| Crystal | Space group | Case | Method | Remark | Result |
|---|---|---|---|---|---|
| 4H-SiC | P6<sub>3</sub>mc | interstitial Fe, 4H host, orientation-averaged, defect in the -2 charge state, scattering by free electrons and holes omitted | HSE06 (partly with r2SCAN force constants) + T-matrix and Boltzmann transport | the same calculation in r2SCAN missed its lab check on dopants that give free carriers; the defect's scattering is probably a little low; from a small supercell, whose images affect the defect strongly | threshold defect concentration (lowering the lattice thermal conductivity at 300 K by 10%) 4.3e+18 cm⁻³; threshold defect concentration (lowering the lattice thermal conductivity at 300 K by 50%) 6.9e+19 cm⁻³ |
| ZnInGaO4 | R3m | Fe on Zn's site, ordered model, charge +1, 5 unpaired electrons, no free-carrier scattering, averaged over directions | PBEsol (partly with r2SCAN force constants) + T-matrix and Boltzmann transport | the same calculation in r2SCAN missed its lab check on dopants that give free carriers; the defect's scattering is probably a little low; leaves out scattering by the defect's spin or reorientation; the real, disordered material conducts heat much less well | threshold defect concentration (lowering the lattice thermal conductivity at 300 K by 10%) 3e+20 cm⁻³ |
| alpha-Al<sub>2</sub>O<sub>3</sub> | - | substitutional N on the O site, zero charge, 1 unpaired e⁻, directional avg. | r2SCAN + T-matrix and Boltzmann transport | this method missed its lab check; leaves out scattering by the defect's spin or reorientation | threshold defect concentration (lowering the lattice thermal conductivity at 300 K by 10%) 4.3e+20 cm⁻³ |
| MgO | Fm-3m | substitutional Fe on the Mg site, net charge: +1, unpaired electrons: 5, free-carrier scattering omitted | r2SCAN + T-matrix and Boltzmann transport | this method missed its lab check on dopants that give free carriers; the defect's scattering is probably a little low; leaves out scattering by the defect's spin or reorientation | threshold defect concentration (lowering the lattice thermal conductivity at 300 K by 10%) 5.7e+19 cm⁻³ |
| zinc-blende BP | F-43m | C on P's site, charge -1, no free-carrier scattering | HSE06 (partly with r2SCAN force constants) + T-matrix and Boltzmann transport | the same calculation in r2SCAN missed its lab check on dopants that give free carriers; from a small supercell, whose images affect the defect strongly | threshold defect concentration (lowering the lattice thermal conductivity at 300 K by 10%) 2.7e+19 cm⁻³; threshold defect concentration (lowering the lattice thermal conductivity at 300 K by 50%) 4.3e+20 cm⁻³ |
| cubic diamond (C) | - | interstitial Li, q = +1, no scattering by free electrons or holes | r2SCAN + T-matrix and Boltzmann transport | this method missed its lab check on dopants that give free carriers | threshold defect concentration (lowering the lattice thermal conductivity at 300 K by 10%) 7.6e+18 cm⁻³; threshold defect concentration (lowering the lattice thermal conductivity at 300 K by 50%) 1.4e+20 cm⁻³ |
| zinc-blende GeSi | F-43m | interstitial Cu, ordered model, charge +1, no free-carrier scattering | r2SCAN + T-matrix and Boltzmann transport | this method missed its lab check on dopants that give free carriers; the real, disordered material conducts heat much less well; rough, as an atom is too loosely held to be harmonic | threshold defect concentration (lowering the lattice thermal conductivity at 300 K by 10%) 9.5e+17 cm⁻³; threshold defect concentration (lowering the lattice thermal conductivity at 300 K by 50%) 4.3e+19 cm⁻³ |
| zinc-blende InP | F-43m | substitutional N on the P site, neutral charge state | HSE06 (partly with r2SCAN force constants) + T-matrix and Boltzmann transport | the same calculation in r2SCAN missed its lab check | threshold defect concentration (lowering the lattice thermal conductivity at 300 K by 10%) 1.6e+19 cm⁻³; threshold defect concentration (lowering the lattice thermal conductivity at 300 K by 50%) 2.4e+20 cm⁻³ |
| diamond-cubic Ge | - | substitutional Rh impurity, q = -1, no scattering by free electrons or holes | r2SCAN + T-matrix and Boltzmann transport | this method missed its lab check on dopants that give free carriers; rough, as its electronic state depends on the k-points | threshold defect concentration (lowering the lattice thermal conductivity at 300 K by 10%) 1.4e+18 cm⁻³; threshold defect concentration (lowering the lattice thermal conductivity at 300 K by 50%) 4.7e+19 cm⁻³ |
| wurtzite AlN | P63mc | In on Al's site, neutral, averaged over directions | HSE06 (partly with r2SCAN force constants) + T-matrix and Boltzmann transport | the same calculation in r2SCAN missed its lab check | threshold defect concentration (lowering the lattice thermal conductivity at 300 K by 10%) 2.6e+18 cm⁻³; threshold defect concentration (lowering the lattice thermal conductivity at 300 K by 50%) 5.8e+19 cm⁻³ |
| BN | F-43m | interstitial Si, neutral | PBEsol (partly with r2SCAN force constants) + T-matrix and Boltzmann transport | the same calculation in r2SCAN missed its lab check; from a small supercell, whose images affect the defect strongly | threshold defect concentration (lowering the lattice thermal conductivity at 300 K by 10%) 2e+18 cm⁻³; threshold defect concentration (lowering the lattice thermal conductivity at 300 K by 50%) 2.6e+19 cm⁻³ |
| zinc-blende GaAs | - | substitutional Pt on the Ga site, q = -1, no scattering by free electrons or holes | HSE06 (partly with r2SCAN force constants) + T-matrix and Boltzmann transport | the same calculation in r2SCAN missed its lab check on dopants that give free carriers; the defect's scattering is probably a little low; rough, as its electronic state depends on the k-points; the force constants are rough | threshold defect concentration (lowering the lattice thermal conductivity at 300 K by 10%) 3.5e+18 cm⁻³; threshold defect concentration (lowering the lattice thermal conductivity at 300 K by 50%) 6.2e+19 cm⁻³ |
| wurtzite GaN | - | substitutional Li on the Ga site, defects of charge -2, no scattering by free electrons or holes, mean over crystal directions | r2SCAN + T-matrix and Boltzmann transport | this method missed its lab check on dopants that give free carriers; the defect's scattering is probably a little low | threshold defect concentration (lowering the lattice thermal conductivity at 300 K by 10%) 8.8e+18 cm⁻³; threshold defect concentration (lowering the lattice thermal conductivity at 300 K by 50%) 1.3e+20 cm⁻³ |